When the (100) facet of rutile vanadium(IV) oxide (13.7 Å film) is calculated with DFT-r2SCAN, the total magnetic moment per atom is 0.33 μB per atom.
When the (010) facet of ordered HgS0.5Se0.25Te0.25 (No. 8) (10.8 Å film) is calculated with DFT (LDA), the ionization potential is 5.32 eV.
When the neutral Ga self-interstitial in LiGaSSe (No. 156) (36-atom cell, from the pure elements) is calculated with DFT-PBEsol (remark: doubtful: it includes the strain energy of another functional's geometry), the E_f is 1.21 eV.
When W3MoS6O2 (Cm) is calculated with DFT-r2SCAN, the effective mass of electrons is 0.91 mₑ.
We ran DFT-PBE on MgCdZn4O6 (Cm) and found that its reciprocal of the direction-averaged inverse hole effective mass is 0.518 mₑ, its Voigt–Reuss–Hill shear modulus is 36.38 GPa, its E_VRH is 99.13 GPa, its polycrystalline Poisson's ratio ν (Hill average) is 0.362 and its vL (polycrystal) is 5.658 km s⁻¹.
In experiments on CsI (Pm-3m), the electron affinity is 0.1 eV. When the (110) surface of CsCl-type CsI (Pm-3m) (16.5 Å film) is calculated with DFT-r2SCAN, the CBM depth below vacuum is 1.13 eV.
When AlInO3 (No. 12) is calculated with DFT (LDA), the calculated electronic band gap is 2.20 eV.
When Au at the Cu position in fluorite-type Al2Cu (1 in 8) is calculated with rSCAN, the electronic density of states near the Fermi level (within about 0.4 eV) is 0.263 states/eV per atom.
When Cd at the Al position in LiAlSi (No. 129) (6.25% Cd) is calculated with RPBE+D3, the electronic density of states near the Fermi level (within about 0.4 eV) is 0.175 states/eV per atom.
When a sheet of GeBi2Te4 (R-3m) (1 layer) is calculated with DFT (LDA), the CBM depth below vacuum is 4.43 eV.
When Fe3Co2Ni3 (P-4m2) is calculated with DFT-PBEsol, the lattice constant a is 3.460 Å and the unit-cell parameter c is 7.150 Å.
When a neutral F vacancy (site 4 of 4) in Mg3CdF8 (P2/m) (24-atom cell) is calculated with DFT-r2SCAN, the calculated largest spacing between adjacent energy levels near the Fermi level is 4.288 eV and the calculated highest occupied to lowest unoccupied eigenvalue gap is 0.000 eV.
We ran PET-MAD-S 1.6+D3(BJ) (machine-learned potential) on ordered In0.5Al0.375Ga0.125Sb (No. 119) and found that its K0 is 47 GPa.
We ran DFT-PBE on the (010) facet of ordered TiSi0.5Ge0.5 (No. 65) (8.6 Å film) (remark: doubtful: it includes the strain energy of another functional's geometry) and found that its γ_surf is 0.98 J m-2.
We ran DFT-PBEsol on the neutral N vacancy (site 1 of 4) in Sc5InN6 (No. 65) (24-atom cell) and found that its mean outward NN displacement Δr around the defect is 0.020 Å and its maximum host-atom displacement is 0.174 Å.
We ran AM05 on the (010) surface of NiSi (Pmmn) (9.8 Å film) and found that its γ_surf is 2.13 J m-2.
We ran DFT-PBEsol on W2MoTeO12 (P1) (remark: doubtful) and found that its reciprocal of the direction-averaged inverse hole effective mass is 1.693 mₑ.
When the neutral Hf self-interstitial in CuFeHf2O6 (No. 146) (40-atom cell) is calculated with DFT-r2SCAN, the total spin moment ms of the cell is 16 μB and the maximum atom-resolved spin moment is 3.478 μB.
We ran DFT-r2SCAN on the neutral Cl self-interstitial in Ca3AsCl3 (No. 221) (28-atom cell) and found that its maximum host-atom displacement is 0.796 Å.
When a neutral Hf-on-Zr antisite defect (site 1 of 2) in ordered Hf0.25Zr0.75O2 (No. 25) (24-atom cell, from the pure elements) is calculated with SevenNet-0 (machine-learned potential), the E_f is -0.60 eV.
When the (111) facet of atokite (Pd3Sn) (7.0 Å film) is calculated with DFT-HSE06, the calculated electronic band gap is 0.00 eV.
When Bi at the Ti position in ordered Hf1.5Ti0.5N (No. 9) (1 in 6) is calculated with PET-OMat-S (machine-learned potential), the substitution energy E_sub is 3.75 eV.
We ran DFT-r2SCAN on the neutral Ti vacancy in ordered BaZr0.5Ti0.5O3 (No. 225) (40-atom cell) (remark: doubtful: the moment doesn't fit the electron count, so bands are partly filled on this k-mesh) and found that its total spin moment ms of the cell is 3.336 μB and its maximum atom-resolved spin moment is 0.436 μB.
When Au at the Fe position in iron thioindate (No. 141) (1 in 4) is calculated with rSCAN, the electronic density of states near the Fermi level (within about 0.4 eV) is 0.243 states/eV per atom, the near-EF spin polarization is -91.16 %, the total spin moment ms of the cell is 13 μB and the maximum atom-resolved spin moment is 3.563 μB.